First-principles data

With PBEsol on HSE06 geometries, we obtain for the complex formed by a N dopant on an O site and an In dopant on a Zn site in wurtzite zinc monoxide (charge +1, spin 1/2, about C1 symmetry, nucleus: O with 4 Zn at 1.96 to 2.05 Å, 3.19 Å from the atom with the most spin) a ¹⁷O A_iso of -3.55 MHz, a ¹⁷O anisotropic HFCC A_aniso (A∥ = A_iso + 2A_aniso) of -8.21 MHz, a CQ(¹⁷O) of -0.70 MHz and a site spin magnetisation (Voronoi-cell integration) of 0.049 electrons.
Calculations on perovskite SrTiO3 with 6 Sr replaced by Nd and 6 Ti by Al in a supercell of 8 formula units (one quasi-random cell, stress-free, space group Amm2, pseudocubic axes a ≤ b ≤ c, single domain at 0 K and fixed strain) with DFT (LDA) (remark: the same calculation in r2SCAN+rVV10 missed its lab check; omits the quantum motion that keeps real SrTiO3 non-polar) yield an average static dielectric constant of 27.8, an a-axis static dielectric constant of 29.9, a static κ along the b axis of 26.8 and a total (ionic + electronic) dielectric constant in the c direction of 26.8.